Within DFT-LDA, C substituting for N (site 2 of 3) in AlB6N7 (space group R3) (1 in 28) (remark: doubtful: it includes the strain energy of another functional's geometry) is found to have a substitution energy E_sub of 5.15 eV.
Within DFT (PBE), an Ag-for-Zn substitution (Ag(Zn)) in MgZnSe2 (space group R3m) (1 in 7) is found to have a substitution energy E_sub of 1.99 eV.
Within BLYP, an Al-for-Si substitution (Al(Si)) (next to 2 Ge and 2 Si) in SiGe (space group I-4m2) (1 in 15) (remark: doubtful: it includes the strain energy of another functional's geometry) is found to have a substitution energy E_sub of 0.02 eV.
Within PET-OMat-S (machine-learned potential), a Si-for-In substitution (Si(In)) (6-fold site) in InGaO3 (space group Cm) (1 in 6) is found to have a substitution energy E_sub of -1.94 eV.
Within DFT (PBE), Cd substituting for Al (next to 8 Al, 1 Nb, 1 Ta and 2 Ti) in TiTaNbAl9 (space group Fmm2) (1 in 27) is found to have a substitution energy E_sub of 1.25 eV.
Within MACE-MPA-0+D3(BJ) (machine-learned potential), Cd substituting for Al (site 5 of 6) in Al2AsP (space group P3m1) (1 in 18) is found to have a substitution energy E_sub of 1.54 eV.
An As-for-S substitution (As(S)) in SnPtSSe3 (space group P3m1) (1 in 4) was studied in PBE+D3(BJ), where its substitution energy E_sub equals 1.01 eV.
Within vdW-DF-cx, a Bi-for-Se substitution (Bi(Se)) (site 1 of 4) in WMoS2Se2 (space group P3m1) (1 in 12) (remark: doubtful: it includes the strain energy of another functional's geometry) is found to have a substitution energy E_sub of 2.23 eV.